[r²SCAN+rVV10] TiLi2K2Se4 (I-42m): zz component of the K electric-field-gradient tensor in its principal axis system = 1.59 ×10²¹ V/m², EFG asymmetry parameter η at the K site = 0.96, magnitude of the K quadrupole coupling constant = 2.32 MHz, highest NQR transition frequency for K = 1.33 MHz, zz component of the Li electric-field-gradient tensor in its principal axis system = -0.062 ×10²¹ V/m², EFG asymmetry parameter η at the Li site = 0.63
[r²SCAN+rVV10] Bi3O4F (C2/m): zz component of the F electric-field-gradient tensor in its principal axis system = -3.41 ×10²¹ V/m², EFG asymmetry parameter η at the F site = 0.13
[r²SCAN] SrLaPd4In2 (P-6m2): zz component of the Sr electric-field-gradient tensor in its principal axis system = -5.89 ×10²¹ V/m², EFG asymmetry parameter η at the Sr site = 0.00, magnitude of the Sr quadrupole coupling constant = 43.5 MHz, highest NQR transition frequency for Sr = 7.24 MHz, zz component of the La electric-field-gradient tensor in its principal axis system = -7.44 ×10²¹ V/m², EFG asymmetry parameter η at the La site = 0.00
[r²SCAN+rVV10] Sn3MgCs2Se8 (P212121): zz component of the Mg electric-field-gradient tensor in its principal axis system = 0.35 ×10²¹ V/m², EFG asymmetry parameter η at the Mg site = 0.73, magnitude of the Mg quadrupole coupling constant = 1.68 MHz, highest NQR transition frequency for Mg = 0.466 MHz